Relaxed structures from a DFT study of F on Sb's site in Al4Sb3As (P-43m)

They can include metastable forms and reference structures, such as a clean host or a free molecule. Learned potentials proposed many of the starting structures, and made any amorphous part.

A periodic cell (Al48As12FSb35, charge +1, atomic moments summing to 0.3 μB), relaxed in r2SCAN+rVV10:
96
Lattice="6.0351 12.0703 6.0351 6.0351 6.0351 -12.0703 -6.0351 12.0703 -6.0351" pbc="T T T"
Al 1.236 19.78 -16.808
Sb 0.011 15.104 -15.095
Sb 2.829 18.298 -15.146
Al 1.463 16.679 -13.539
Al 4.54 19.572 -13.542
Al 4.524 25.549 -13.509
As 0.031 12.077 -12.061
Sb -2.992 15.108 -12.071
Sb 3.037 15.107 -12.079
As 5.991 18.126 -12.086
As 6.026 24.145 -12.078
As 0.065 18.088 -12.012
Sb 3.001 21.102 -12.023
Al 4.799 10.418 -10.763
Al 1.564 13.442 -10.618
Al 7.473 13.516 -10.607
Al -1.407 16.621 -10.596
Al 4.585 16.672 -10.608
Al 4.588 22.719 -10.612
Al 1.471 19.544 -10.537
F 6.036 9.052 -10.333
Sb 0.018 9.069 -9.054
Sb 3.218 11.906 -9.099
Sb 3.147 6.15 -9.041
Sb 8.933 11.977 -9.018
Sb 0.07 15.025 -9.043
Sb 6.03 15.094 -9.045
Sb 3.033 18.089 -8.991
Sb 0.014 21.139 -9.013
Sb 6.033 21.131 -9.049
Sb 3.034 24.156 -9.028
Al 1.479 10.641 -7.507
Al -1.443 13.496 -7.488
Al 4.595 13.507 -7.484
Al 7.481 16.669 -7.485
Al 4.606 19.561 -7.453
Al 1.464 22.713 -7.458
Al 7.493 22.723 -7.502
Al 4.619 25.605 -7.472
Al 1.44 16.643 -7.441
Al 4.672 7.519 -7.321
Al 7.383 10.589 -7.323
Sb -3.005 15.131 -6.08
Sb 9.056 21.103 -6.088
As 0.023 6.078 -6.045
Sb -3.03 9.081 -6.047
Sb 3.046 9.121 -6.005
As 0.015 12.077 -6.033
As 6.006 12.115 -5.951
Sb 3.03 15.072 -6.021
Sb 9.052 15.112 -6.03
As -0.018 18.108 -6.011
As 6.061 18.112 -6.011
Sb 3.025 21.13 -6.022
Al 1.439 7.532 -4.589
Al -1.543 10.724 -4.589
Al 1.447 13.526 -4.57
Al -1.468 16.664 -4.562
Al 4.598 16.664 -4.581
Al 10.641 16.677 -4.595
Al 1.442 19.565 -4.578
Al 7.509 19.572 -4.577
Al 4.603 22.701 -4.593
Al 4.584 10.66 -4.501
Al 7.513 13.558 -4.544
Sb 3.05 6.069 -3.061
Sb 0.006 3.037 -3.045
Sb -3.006 6.058 -3.04
Sb -0.045 9.127 -3.033
Sb 3.013 12.114 -2.961
Sb -0.01 15.097 -3.009
Sb 6.083 15.155 -2.992
Sb 3.021 18.121 -3.02
Sb -0.052 21.099 -3.011
Sb 3.013 24.139 -3.031
Al 1.485 4.619 -1.52
Al -1.442 7.495 -1.46
Al 1.45 16.671 -1.451
Al 4.59 19.58 -1.454
Al 1.426 22.695 -1.47
Al 4.587 7.489 -1.435
Al 1.429 10.64 -1.428
Al 4.618 13.569 -1.43
Al 7.562 16.74 -1.438
As 0.048 6.028 -0.039
Sb 2.998 9.043 0.001
As 6.038 12.085 0.007
Sb 3.018 15.113 0.004
Al 4.582 10.617 1.429
Al 1.421 13.539 1.419
Al 7.494 13.534 1.436
Al 4.604 16.686 1.426
Al 1.444 19.57 1.431
Sb 2.979 12.057 2.96
Al 4.55 13.51 4.493
As 5.987 12.103 5.982

A periodic cell (Al24As6FSb17, charge +2), relaxed in r2SCAN+rVV10 with forces of up to 0.17 eV/Å left:
48
Lattice="-6.0351 -6.0351 6.0351 -6.0351 6.0351 6.0351 -6.0351 0 -12.0703" pbc="T T T"
Al -10.577 -1.428 -7.521
Al -7.692 1.214 -7.209
As -11.999 0.022 -6.056
As -12.061 -6.008 -6.041
Sb -9.095 -2.996 -6.01
As -6.014 -0.021 -5.95
Sb -9.035 3.088 -5.988
Al -10.809 -4.424 -4.576
Al -10.641 1.49 -4.551
Al -13.476 4.586 -4.617
Al -7.498 -1.497 -4.536
Al -4.65 1.499 -4.491
F -11.942 -3.35 -3.8
Sb -14.997 -0.048 -2.982
Sb -9.077 0.009 -3.023
Sb -3.04 0.018 -3.009
Sb -12.079 3.052 -2.985
Sb -6.042 -2.99 -2.933
Al -16.656 -1.431 -1.443
Al -4.578 -1.412 -1.4
Al -13.527 1.494 -1.419
Al -7.502 1.461 -1.395
Al -10.617 4.601 -1.424
Al -10.429 -1.156 -1.121
As -6.042 0.021 0.033
Sb -9.065 3.038 0.032
Sb -9.085 -3.045 0.057
As -12.133 0.084 0.105
Al -7.467 -1.438 1.477
Al -10.61 1.512 1.537
Al -4.62 1.499 1.467
Al -7.495 4.611 1.465
Al -13.59 -1.349 1.562
Sb -5.996 -3.027 3.013
Sb -9.044 -0.001 3.043
Sb -2.973 0.039 2.953
Sb -15.232 0.149 3.048
Sb -6.046 3.051 3.041
Sb -12.128 -2.953 3.086
Al -7.459 -4.6 4.555
Al -10.619 -1.415 4.631
Al -13.529 1.451 4.616
Al -7.487 1.467 4.593
Sb -9.025 -3.053 6.025
As -12.074 0.013 6.069
Sb -9.043 3.028 6.052
Al -7.511 -1.37 7.32
Al -10.571 1.424 7.491

A periodic cell (Al24As6FSb17, charge +2), relaxed in r2SCAN+rVV10 with forces of up to 0.35 eV/Å left:
48
Lattice="-6.0351 -6.0351 6.0351 -6.0351 6.0351 6.0351 -6.0351 0 -12.0703" pbc="T T T"
Al -7.74 1.136 -7.163
Sb -9.087 -2.953 -6.04
As -12.065 0 -6.022
Sb -9.026 3.077 -5.991
As -6.007 -0.066 -5.937
Al -10.455 -4.803 -4.816
Al -10.641 1.457 -4.603
Al -13.497 4.524 -4.586
Al -13.321 -1.515 -4.481
Al -7.484 -1.517 -4.498
Al -4.623 1.453 -4.495
F -12.183 -2.401 -3.508
Sb -15.02 -0.059 -3.017
Sb -9.072 0.015 -3.038
Sb -3.02 -0.006 -2.986
Sb -12.075 2.989 -2.991
Sb -6.031 3.02 -2.91
Al -4.586 -1.436 -1.402
Al -7.504 1.43 -1.386
Al -13.561 1.451 -1.43
Al -10.646 4.523 -1.401
Al -10.525 -1.238 -1.256
Sb -9.122 -3.061 0.014
As -6.043 -0.007 0.03
As -12.139 0.044 0.076
Sb -9.05 3.013 0.057
Al -4.601 1.483 1.442
Al -7.496 -1.461 1.452
Al -10.6 1.445 1.511
Al -7.474 4.593 1.486
Al -13.5 -1.443 1.555
Sb -6.023 -3.046 2.997
Sb -9.052 -0.043 3.049
Sb -3.002 -0.012 2.961
Sb -6.053 2.993 3.045
Sb -15.141 0.007 3.105
Sb -12.054 2.991 3.089
Al -7.496 -4.56 4.585
Al -4.635 -1.414 4.558
Al -13.501 1.44 4.642
Al -7.499 1.425 4.61
Al -10.572 -1.459 4.687
Sb -9.059 3.001 6.045
As -6.079 5.992 6.001
Sb -8.958 -3.008 6.134
As -12.065 -0.014 6.077
Al -10.579 1.406 7.499
Al -10.61 -1.465 10.586

A periodic cell (Al24As6FSb17, charge -2), relaxed in r2SCAN+rVV10 with forces of up to 0.24 eV/Å left:
48
Lattice="-6.0351 -6.0351 6.0351 -6.0351 6.0351 6.0351 -6.0351 0 -12.0703" pbc="T T T"
Sb -9.052 -0.077 -9.039
Al -7.052 1.369 -7.9
Al -10.614 -1.519 -7.471
Sb -8.832 2.934 -6.246
As -12.005 -0.071 -5.985
As -6.09 -0.103 -6.046
Sb -9.256 -3.172 -5.91
Al -7.566 -1.558 -4.654
Al -10.504 1.488 -4.703
Al -4.7 1.413 -4.624
Al -12.884 -1.918 -4.41
Al -11.485 -4.248 -4.237
Sb -14.903 -0.2 -3.104
Sb -8.994 0.032 -3.054
Sb -6.107 -3.044 -2.974
Sb -3.09 -0.016 -3.041
Sb -12.053 2.96 -3.05
F -11.949 -1.581 -2.688
Al -10.714 -1.186 -1.46
Al -10.617 4.55 -1.453
Al -4.625 -1.485 -1.433
Al -16.57 -1.407 -1.401
Al -7.453 1.438 -1.432
Al -13.613 1.465 -1.439
Sb -9.231 -3.022 -0.116
As -6.052 -0.032 0.035
As -0.064 -0.009 0.044
Sb -9.052 2.974 0.023
As -12.132 0.092 0.093
Al -7.545 -1.545 1.407
Al -13.649 -1.405 1.453
Al -4.569 1.413 1.483
Al -10.621 1.454 1.534
Al -7.491 4.538 1.49
Sb -15.335 0.116 2.933
Sb -6.059 -3.118 3.007
Sb -12.11 -2.974 3.018
Sb -9.034 -0.062 3.05
Sb -6.012 3.001 3.094
Al -7.562 -4.638 4.614
Al -13.634 1.364 4.554
Al -7.442 1.364 4.644
Al -10.607 -1.508 4.655
As -12.118 -0.043 6.039
Sb -9.098 2.928 6.022
Sb -8.992 -3.013 6.153
Al -10.574 1.304 7.524
Al -7.524 4.512 7.457

A periodic cell (Al24As6FSb17, charge -2), relaxed in r2SCAN+rVV10 with forces of up to 0.34 eV/Å left:
48
Lattice="-6.0351 -6.0351 6.0351 -6.0351 6.0351 6.0351 -6.0351 0 -12.0703" pbc="T T T"
As -6.017 0.01 -11.996
Al -7.51 -1.423 -10.581
Sb -8.843 0.185 -8.956
Al -10.499 -1.362 -7.47
Al -10.565 4.558 -7.368
Sb -8.892 2.904 -6.139
As -6.033 0.054 -6.041
Sb -9.275 -3.085 -5.827
Al -7.608 -1.393 -4.603
Al -10.579 1.484 -4.566
Al -4.576 1.398 -4.531
F -12.287 -2.535 -4.284
Al -11.129 -4.507 -4.089
Sb -6.096 -2.967 -3.01
Sb -15 -0.083 -2.986
Sb -2.994 -0.03 -2.961
Sb -6.136 2.931 -3.001
Sb -12.108 3.014 -2.956
Sb -9.33 -0.218 -2.907
Al -12.637 -4.189 -1.827
Al -4.619 -1.457 -1.403
Al -7.626 1.31 -1.448
Al -10.627 4.586 -1.385
Al -11.14 -1.861 -1.342
Al -13.615 1.487 -1.313
Sb -9.097 -3.024 0.045
As -6.062 -0.01 0.047
Sb -9.07 2.973 0.04
As -12.142 0.006 0.085
Al -7.487 4.575 1.446
Al -13.611 -1.463 1.478
Al -7.493 -1.488 1.481
Al -10.683 1.446 1.494
Al -4.55 1.404 1.517
Sb -15.14 0.003 3.047
Sb -9.098 -0.026 3.04
Sb -6.004 3.061 3.019
Sb -5.97 -2.998 3.062
Al -7.514 1.51 4.542
Al -7.438 -4.601 4.625
Al -10.709 -1.5 4.579
Al -13.569 1.451 4.604
As -6.008 0.123 5.947
Sb -9.098 -3.034 6.01
As -12.087 0.01 6.042
Sb -9.079 3.009 6.076
Al -7.449 -1.381 7.266
Al -10.589 1.388 7.536

A periodic cell (Al24As6FSb17, charge -1, atomic moments summing to 0.4 μB), relaxed in r2SCAN+rVV10 with forces of up to 0.27 eV/Å left:
48
Lattice="-6.0351 -6.0351 6.0351 -6.0351 6.0351 6.0351 -6.0351 0 -12.0703" pbc="T T T"
Al -7.441 -1.363 -10.63
Sb -8.959 0.145 -9.05
Al -7.516 1.475 -7.222
Sb -9.076 -2.938 -6.083
As -6.003 -0.015 -5.971
As -12.012 -5.862 -5.947
Sb -9.121 3.098 -5.926
Al -7.512 -1.418 -4.576
Al -10.66 1.479 -4.555
Al -10.645 -4.249 -4.401
Al -13.131 -1.444 -4.366
Sb -9.215 -0.119 -3.028
Sb -15.026 -0.006 -3.033
Sb -2.998 0.084 -3.019
Sb -12.125 3.044 -2.99
Sb -6.069 3.038 -3
Al -11.1 -2.146 -2.46
F -12.38 -3.289 -1.665
Al -4.603 -1.41 -1.5
Al -7.582 1.402 -1.489
Al -10.621 4.613 -1.471
Al -16.645 -1.339 -1.404
Al -13.54 1.44 -1.39
Sb -9.257 -2.937 -0.271
As -12.049 -0.112 -0.172
As -6.038 0.048 -0.024
Sb -9.071 3.03 -0.003
Al -7.599 -1.447 1.288
Al -10.715 1.392 1.338
Al -10.593 -4.496 1.418
Al -13.494 -1.333 1.434
Al -4.555 1.54 1.429
Al -7.484 4.621 1.448
Sb -6.058 -2.944 2.932
Sb -9.088 0.013 2.957
Sb -15.116 0.081 3.01
Sb -12.09 2.997 2.993
Sb -6.023 3.083 3.042
Al -4.575 -1.342 4.52
Al -7.518 1.478 4.549
Al -7.449 -4.506 4.607
Al -10.573 -1.451 4.622
Al -13.538 1.464 4.632
As -12.046 0.021 6.041
As -6.026 0.074 5.995
Sb -9.044 3.091 6.024
Sb -8.89 -2.906 6.153
Al -10.582 1.468 7.483

A periodic cell (Al24As6FSb17, charge +2), relaxed in HSE06 with forces of up to 0.11 eV/Å left:
48
Lattice="-6.0351 -6.0351 6.0351 -6.0351 6.0351 6.0351 -6.0351 0 -12.0703" pbc="T T T"
Al -7.789 1.129 -7.132
Sb -9.061 -3.007 -6.091
As -12.01 -0.041 -6.071
Sb -9.078 3.068 -5.973
As -6.038 -0.062 -5.939
Al -10.842 -4.373 -4.722
Al -13.312 -1.686 -4.735
Al -10.665 1.44 -4.568
Al -7.507 -1.552 -4.527
Al -4.675 1.48 -4.496
F -12.066 -3.05 -4.181
Sb -14.897 -0.198 -3.077
Sb -9.086 -0.022 -3.033
Sb -3.066 -0.027 -3.042
Sb -12.088 3.018 -3.007
Sb -6.12 3.07 -2.959
Sb -6.045 -3.037 -2.934
Al -13.538 1.419 -1.485
Al -10.645 4.588 -1.454
Al -4.582 -1.452 -1.409
Al -7.513 1.434 -1.411
Al -10.385 -1.132 -1.061
As -6.046 -0.008 0.016
Sb -9.08 3.025 -0.002
Sb -9.084 -3.07 0.072
As -12.154 0.071 0.109
Al -4.62 1.494 1.431
Al -7.501 4.572 1.447
Al -7.448 -1.479 1.477
Al -10.606 1.493 1.519
Al -13.635 -1.355 1.565
Sb -2.97 0.033 2.92
Sb -5.965 -3.086 2.988
Sb -9.038 -0.027 3.02
Sb -15.312 0.193 3.012
Sb -6.054 3.017 3.032
Al -7.506 -4.619 4.503
Al -4.542 -1.437 4.501
Al -10.625 -1.43 4.603
Al -13.557 1.428 4.604
Al -7.487 1.422 4.59
As -6.053 -6.025 5.976
Sb -9.046 -3.066 5.975
Sb -9.041 2.991 6.041
As -12.083 -0.013 6.05
Al -7.442 4.556 7.436
Al -10.521 1.342 7.483
Al -10.597 -1.448 10.574

A periodic cell (Al24As6FSb17, charge +1, net moment 1 μB), relaxed in HSE06:
48
Lattice="-6.0351 -6.0351 6.0351 -6.0351 6.0351 6.0351 -6.0351 0 -12.0703" pbc="T T T"
Sb -8.916 0.128 -9.076
Al -10.522 -1.391 -7.561
Al -7.461 1.474 -7.279
Sb -9.041 -3.005 -6.094
As -12.004 -0.03 -6.069
As -6.041 -0.023 -5.934
Sb -9.078 3.054 -5.95
Al -10.822 -4.375 -4.724
Al -13.307 -1.68 -4.733
Al -13.487 4.589 -4.596
Al -7.536 -1.493 -4.529
Al -10.632 1.411 -4.545
Al -4.638 1.467 -4.493
F -12.066 -3.041 -4.28
Sb -14.9 -0.199 -3.07
Sb -6.057 -3.033 -2.968
Sb -9.188 -0.129 -2.958
Sb -3.047 -0.031 -3.012
Sb -12.078 3.015 -3.005
Sb -6.155 3.034 -2.968
Al -16.62 -1.462 -1.472
Al -13.521 1.404 -1.469
Al -4.591 -1.471 -1.41
Al -7.567 1.382 -1.418
Al -10.66 4.604 -1.429
Al -10.753 -1.518 -1.256
As -6.042 -0.008 0.022
Sb -9.085 3.02 0
Sb -9.083 -3.048 0.086
As -12.148 0.024 0.098
Al -4.583 1.469 1.445
Al -7.457 -1.468 1.481
Al -10.618 1.461 1.494
Al -7.501 4.566 1.453
Al -13.662 -1.336 1.564
Sb -5.94 -3.051 3.005
Sb -9.053 -0.026 3.035
Sb -15.317 0.204 3.036
Sb -6.04 3.008 3.03
Al -7.486 -4.6 4.516
Al -10.657 -1.453 4.593
Al -7.488 1.43 4.601
Al -13.567 1.454 4.624
Sb -9.052 -3.055 5.976
As -12.086 -0.011 6.052
Sb -9.037 3.003 6.065
Al -10.525 1.344 7.496
As -12.081 0.008 12.017

A periodic cell (Al24As6FSb17), relaxed in HSE06:
48
Lattice="-6.0351 -6.0351 6.0351 -6.0351 6.0351 6.0351 -6.0351 0 -12.0703" pbc="T T T"
Sb -8.794 0.234 -9.1
Al -10.413 -1.335 -7.605
Al -7.305 1.67 -7.309
Sb -9.05 -3.043 -6.123
As -6.048 0 -5.973
Sb -9.105 3.033 -5.954
Al -11.08 -4.094 -4.715
Al -13.017 -1.948 -4.737
Al -7.553 -1.5 -4.583
Al -10.652 1.369 -4.57
Al -13.432 4.638 -4.644
Al -4.62 1.445 -4.508
Sb -14.797 -0.298 -3.179
Sb -9.251 -0.217 -2.955
Sb -3.009 -0.048 -3.044
Sb -12.074 3.013 -3.034
Sb -6.179 3.029 -3.02
F -12.074 -3.018 -1.632
Al -16.565 -1.427 -1.517
Al -7.586 1.345 -1.466
Al -13.54 1.371 -1.529
Al -10.648 4.65 -1.493
Al -4.564 -1.49 -1.445
Al -10.835 -1.664 -1.233
Sb -9.088 3.026 -0.059
As -6.007 -0.005 -0.016
Sb -9.04 -3.054 0.094
As -12.16 -0.007 0.061
Al -10.618 1.449 1.44
Al -4.513 1.493 1.386
Al -7.471 4.545 1.403
Al -7.404 -1.469 1.461
Al -13.723 -1.311 1.55
Sb -15.385 0.303 2.942
Sb -5.857 -3.039 2.968
Sb -9.036 -0.024 2.994
Sb -12.091 2.996 3.025
Sb -5.994 3.011 2.994
Al -7.447 -4.591 4.475
Al -10.646 -1.472 4.546
Al -13.584 1.433 4.574
Al -7.446 1.42 4.566
Sb -8.995 -3.018 5.927
As -5.953 -0.071 5.948
As -12.064 -0.008 6.006
Sb -8.99 3.006 6.042
Al -10.458 1.306 7.467
As -12.023 0.047 11.969

A periodic cell (Al24As6FSb17, charge -1, net moment 1 μB), relaxed in HSE06 with forces of up to 0.12 eV/Å left:
48
Lattice="-6.0351 -6.0351 6.0351 -6.0351 6.0351 6.0351 -6.0351 0 -12.0703" pbc="T T T"
Sb -8.819 0.124 -8.958
Al -6.774 1.721 -7.747
Al -10.51 -1.408 -7.489
Al -10.547 4.502 -7.418
Sb -8.861 2.882 -6.158
As -6.005 -0.028 -6.039
As -12.036 5.965 -6.004
Sb -9.242 -3.099 -5.865
Al -7.572 -1.443 -4.613
Al -13.442 -1.204 -4.559
Al -4.547 1.404 -4.587
Al -10.523 1.451 -4.606
Al -13.529 4.557 -4.566
Al -10.938 -4.633 -4.236
F -12.2 -1.611 -3.334
Sb -2.975 -0.011 -2.982
Sb -6.045 2.935 -2.989
Sb -12.079 2.959 -3.004
Sb -9.216 -0.187 -2.949
Al -11.162 -1.856 -1.686
Al -4.59 -1.501 -1.476
Al -7.55 1.326 -1.465
Al -13.616 1.473 -1.36
Al -10.613 4.512 -1.409
Sb -9.165 -3.02 -0.111
As -12.141 -0.098 -0.058
As -6.006 -0.032 0.001
Sb -9.041 2.941 0.025
Al -13.55 -1.509 1.446
Al -7.528 -1.5 1.381
Al -10.667 1.354 1.403
Al -4.488 1.386 1.491
Al -7.471 4.55 1.454
Sb -6.015 -2.976 3.021
Sb -15.105 -0.067 3.041
Sb -9.08 -0.064 2.999
Sb -12.106 2.985 2.96
Sb -5.979 2.999 2.999
Al -7.498 1.456 4.518
Al -7.407 -4.603 4.627
Al -10.582 -1.535 4.638
Al -13.55 1.425 4.581
As -12.075 -0.033 6.02
As -5.982 0.081 5.953
Sb -9.055 2.986 6.028
Sb -8.904 -3.012 6.153
Al -10.663 1.449 7.469
Sb -9.121 0.043 9.087

A periodic cell (Al24As6FSb17, charge -2), relaxed in HSE06 with forces of up to 0.20 eV/Å left:
48
Lattice="-6.0351 -6.0351 6.0351 -6.0351 6.0351 6.0351 -6.0351 0 -12.0703" pbc="T T T"
Al -7.422 -1.371 -10.622
Sb -8.959 0.134 -9.051
Al -7.495 1.475 -7.241
Sb -9.033 -2.939 -6.107
As -5.989 -0.005 -5.952
As -11.981 -5.888 -5.947
Sb -9.079 3.113 -5.934
Al -7.534 -1.403 -4.565
Al -10.62 1.467 -4.574
Al -10.511 -4.36 -4.41
Al -13.218 -1.331 -4.381
Sb -6.077 -2.982 -2.981
Sb -9.304 -0.211 -3.002
Sb -15.062 0.069 -3.014
Sb -2.987 0.068 -2.988
Sb -12.081 3.035 -3.006
Sb -6.067 2.987 -3.003
Al -11.281 -2.372 -2.94
F -12.37 -3.31 -1.737
Al -4.608 -1.388 -1.454
Al -7.633 1.36 -1.498
Al -10.607 4.611 -1.454
Al -7.524 -4.537 -1.352
Al -16.633 -1.347 -1.417
Al -13.493 1.456 -1.376
Sb -9.259 -2.881 -0.262
As -12.014 -0.044 -0.099
As -6.069 0.049 0.009
Sb -9.083 3.013 0.026
Al -7.621 -1.481 1.325
Al -10.527 -4.484 1.417
Al -13.437 -1.334 1.448
Al -10.759 1.447 1.415
Al -4.555 1.543 1.426
Al -7.484 4.631 1.438
Sb -6.06 -2.915 2.982
Sb -9.113 0.019 2.97
Sb -6.02 3.096 3.022
Sb -15.031 0.009 3.051
Al -7.532 1.511 4.521
Al -7.438 -4.503 4.637
Al -10.592 -1.477 4.617
Al -4.569 -1.332 4.56
As -12.035 0.03 6.042
As -6.05 0.133 5.961
Sb -9.045 3.097 6.041
Sb -8.906 -2.89 6.156
Al -10.613 1.506 7.507

A periodic cell (Al24As6FSb17, charge +2), relaxed in DD-RSH-CAM with forces of up to 0.20 eV/Å left:
48
Lattice="-6.0351 -6.0351 6.0351 -6.0351 6.0351 6.0351 -6.0351 0 -12.0703" pbc="T T T"
Al -7.788 1.134 -7.131
Sb -9.06 -3.008 -6.084
As -12.008 -0.052 -6.068
Sb -9.082 3.069 -5.973
As -6.041 -0.058 -5.945
Al -10.858 -4.354 -4.721
Al -13.296 -1.708 -4.728
Al -10.669 1.436 -4.567
Al -7.503 -1.548 -4.523
Al -4.675 1.477 -4.497
F -12.066 -3.046 -4.201
Sb -14.887 -0.207 -3.079
Sb -9.091 -0.025 -3.03
Sb -3.065 -0.028 -3.042
Sb -12.093 3.017 -3.007
Sb -6.12 3.071 -2.962
Sb -6.042 -3.036 -2.935
Al -13.539 1.414 -1.484
Al -10.647 4.591 -1.46
Al -4.582 -1.45 -1.406
Al -7.515 1.439 -1.41
Al -10.387 -1.135 -1.06
As -6.047 -0.007 0.02
Sb -9.084 3.029 -0.002
Sb -9.084 -3.072 0.072
As -12.153 0.064 0.105
Al -4.619 1.492 1.433
Al -7.5 4.572 1.446
Al -7.449 -1.478 1.483
Al -10.608 1.491 1.517
Al -13.64 -1.353 1.565
Sb -2.967 0.034 2.922
Sb -5.96 -3.09 2.985
Sb -9.038 -0.024 3.024
Sb -15.322 0.204 3.009
Sb -6.053 3.018 3.034
Al -7.507 -4.619 4.501
Al -4.538 -1.443 4.502
Al -10.626 -1.431 4.604
Al -13.56 1.428 4.6
Al -7.481 1.42 4.595
As -6.054 -6.017 5.976
Sb -9.043 -3.067 5.979
As -12.085 -0.013 6.048
Sb -9.037 2.993 6.043
Al -7.44 4.562 7.435
Al -10.515 1.336 7.479
Al -10.598 -1.441 10.574

A periodic cell (Al24As6FSb17, charge +1, net moment 1 μB), relaxed in DD-RSH-CAM with forces of up to 0.20 eV/Å left:
48
Lattice="-6.0351 -6.0351 6.0351 -6.0351 6.0351 6.0351 -6.0351 0 -12.0703" pbc="T T T"
Sb -8.915 0.128 -9.075
Al -10.518 -1.393 -7.564
Al -7.459 1.472 -7.281
Sb -9.042 -3.007 -6.09
As -12.001 -0.036 -6.069
Sb -9.078 3.05 -5.952
As -6.05 -0.023 -5.933
Al -10.841 -4.357 -4.723
Al -13.289 -1.696 -4.736
Al -13.484 4.593 -4.597
Al -7.534 -1.495 -4.523
Al -10.638 1.413 -4.543
Al -4.646 1.463 -4.494
F -12.066 -3.037 -4.293
Sb -14.888 -0.207 -3.078
Sb -6.059 -3.033 -2.958
Sb -9.184 -0.122 -2.956
Sb -3.051 -0.035 -3.014
Sb -12.085 3.016 -2.999
Sb -6.153 3.042 -2.97
Al -16.614 -1.458 -1.476
Al -13.524 1.398 -1.469
Al -4.593 -1.47 -1.404
Al -7.563 1.388 -1.418
Al -10.667 4.611 -1.429
Al -10.74 -1.502 -1.248
As -6.043 -0.008 0.027
Sb -9.091 3.02 -0.002
Sb -9.086 -3.048 0.091
As -12.15 0.023 0.102
Al -4.58 1.47 1.444
Al -7.453 -1.475 1.487
Al -10.626 1.463 1.497
Al -7.503 4.563 1.451
Al -13.669 -1.334 1.564
Sb -5.932 -3.059 3.006
Sb -9.052 -0.024 3.033
Sb -15.329 0.212 3.032
Sb -6.037 3.01 3.029
Al -7.486 -4.606 4.51
Al -10.655 -1.45 4.593
Al -7.483 1.427 4.599
Al -13.575 1.451 4.624
Sb -9.046 -3.056 5.974
As -12.09 -0.012 6.051
Sb -9.032 3.002 6.064
Al -10.519 1.338 7.492
As -12.077 0.012 12.015

A periodic cell (Al24As6FSb17), relaxed in DD-RSH-CAM with forces of up to 0.35 eV/Å left:
48
Lattice="-6.0351 -6.0351 6.0351 -6.0351 6.0351 6.0351 -6.0351 0 -12.0703" pbc="T T T"
Sb -8.791 0.239 -9.1
Al -10.411 -1.332 -7.605
Al -7.3 1.675 -7.313
Sb -9.052 -3.047 -6.121
As -6.049 0.002 -5.976
Sb -9.104 3.032 -5.955
Al -11.083 -4.094 -4.708
Al -13.013 -1.949 -4.73
Al -7.553 -1.498 -4.586
Al -10.652 1.367 -4.57
Al -13.431 4.64 -4.644
Al -4.622 1.445 -4.509
Sb -14.795 -0.302 -3.181
Sb -9.254 -0.222 -2.955
Sb -3.008 -0.049 -3.044
Sb -12.074 3.013 -3.034
Sb -6.181 3.029 -3.021
F -12.074 -3.018 -1.635
Al -16.565 -1.424 -1.515
Al -7.587 1.341 -1.468
Al -13.541 1.369 -1.529
Al -10.648 4.652 -1.494
Al -4.565 -1.49 -1.443
Al -10.841 -1.669 -1.237
Sb -9.088 3.025 -0.061
As -6.007 -0.005 -0.015
Sb -9.042 -3.054 0.093
As -12.161 -0.01 0.059
Al -10.62 1.448 1.437
Al -4.514 1.494 1.385
Al -7.47 4.544 1.402
Al -7.403 -1.469 1.46
Al -13.725 -1.309 1.55
Sb -15.387 0.307 2.941
Sb -5.855 -3.039 2.968
Sb -9.036 -0.024 2.994
Sb -12.091 2.996 3.024
Sb -5.993 3.011 2.996
Al -7.446 -4.591 4.476
Al -10.647 -1.472 4.547
Al -13.583 1.432 4.574
Al -7.445 1.418 4.569
Sb -8.992 -3.014 5.93
As -5.953 -0.073 5.95
As -12.064 -0.008 6.006
Sb -8.99 3.007 6.045
Al -10.457 1.303 7.468
As -12.02 0.05 11.972

A periodic cell (Al24As6FSb17, charge -1, net moment 1 μB), relaxed in DD-RSH-CAM with forces of up to 0.49 eV/Å left:
48
Lattice="-6.0351 -6.0351 6.0351 -6.0351 6.0351 6.0351 -6.0351 0 -12.0703" pbc="T T T"
Sb -8.817 0.127 -8.955
Al -6.774 1.723 -7.75
Al -10.508 -1.408 -7.487
Al -10.546 4.501 -7.414
Sb -8.857 2.877 -6.162
As -6.007 -0.025 -6.041
As -12.034 5.967 -6.001
Sb -9.245 -3.102 -5.862
Al -7.574 -1.44 -4.616
Al -13.436 -1.207 -4.555
Al -4.548 1.404 -4.588
Al -10.521 1.45 -4.607
Al -13.528 4.559 -4.566
Al -10.944 -4.627 -4.233
F -12.2 -1.613 -3.334
Sb -2.974 -0.009 -2.982
Sb -6.045 2.935 -2.989
Sb -12.078 2.958 -3.004
Sb -9.218 -0.19 -2.947
Al -11.165 -1.856 -1.691
Al -4.591 -1.501 -1.476
Al -7.55 1.324 -1.465
Al -13.615 1.474 -1.358
Al -10.614 4.513 -1.409
Sb -9.169 -3.017 -0.116
As -12.141 -0.1 -0.061
As -6.006 -0.032 0
Sb -9.041 2.941 0.025
Al -13.551 -1.508 1.444
Al -7.529 -1.499 1.379
Al -10.668 1.352 1.4
Al -4.488 1.383 1.491
Al -7.47 4.551 1.454
Sb -6.014 -2.975 3.022
Sb -15.107 -0.064 3.038
Sb -9.08 -0.065 3
Sb -12.107 2.986 2.957
Sb -5.977 2.999 2.999
Al -7.497 1.454 4.519
Al -7.404 -4.603 4.629
Al -10.581 -1.537 4.641
Al -13.55 1.426 4.58
As -12.075 -0.032 6.019
As -5.98 0.079 5.955
Sb -9.055 2.985 6.028
Sb -8.901 -3.012 6.157
Al -10.663 1.448 7.469
Sb -9.119 0.041 9.088
